Calculated properties

BiTeS (C2/m), +3.6% [010] uniaxial strain, lateral dimensions fixed; WC; computed bandgap energy 0.00 eV
Hf$_{2}$VIn intermetallic (P4/mmm); HSE06 hybrid DFT; computed bandgap energy 0.00 eV
silver(I) phosphide (Pmmn); DFT (PBEsol); bulk elastic modulus 114 GPa
BeZn$_{2}$CdSeTe$_{3}$ (Pm), P = 8 GPa; r2SCAN meta-GGA; largest Be–ligand distance in the first coordination shell 2.395 angstrom; dilatation ΔV/V -11.22 %